DFT results

1. Ti4AlGeC2 (P-6m2): DFT (r2SCAN) volume 13.6 Å³/atom
2. hexagonal Mg3Ni4Sr2Zn3 (P6/mmm): hybrid DFT (HSE06) calculated band gap 0.00 eV
3. orthorhombic GaIn5P5Sb (Pmm2): DFT (r2SCAN) lattice constant a 4.193 Å, lattice constant b 4.195 Å, lattice constant c 17.84 Å, density 4.870 g/cm³, mean distance to the nearest neighbour 2.547 Å
4. Pt3Pd2Cu (P-3m1): revTPSS density of states within about 0.2 eV of the Fermi level 1.479 states/eV per atom
5. tetragonal Lu2Pd3Si4Zn (P-4m2): MACE-MPA-0 (machine-learned potential) shear modulus (Hill average) 30.21 GPa, Young's modulus (Hill average) 83.97 GPa, elastic constant C11 171.2 GPa, elastic constant C12 105.3 GPa, elastic constant C13 108.1 GPa, elastic constant C33 156.8 GPa
6. GeF4 (C2/c): DD-r²SCANH calculated smallest direct gap 13.10 eV
7. tetragonal O4Pb2Ti (I4/mmm), under 6 GPa: hybrid DFT (HSE06) lattice constant a 3.848 Å, lattice constant c 12.69 Å, density 9.300 g/cm³, mean distance to the nearest neighbour 2.095 Å, shortest distance from O to its first shell of neighbours 1.924 Å, longest distance from O to its first shell of neighbours 1.973 Å
8. CsClF2 (R-3m): WC (remark: doubtful) hole mass (harmonic mean over directions) 4.206 m_e
9. orthorhombic CrI2 (Cmc2_1): B1WC calculated band gap 1.79 eV
10. tetragonal C4CoHgN4Se4 (I-4), -0.8% (001) biaxial strain: DFT (LDA) largest spin moment on one atom 2.373 μB
11. tetragonal CoGa5La (P4/mmm): optB88-vdW (remark: doubtful: it includes the strain energy of another functional's geometry) formation energy -0.40 eV/atom
12. tetragonal BaO6PbTa2 (P4/mmm), -2% (001) biaxial strain: DFT (r2SCAN) volume 13.2 Å³/atom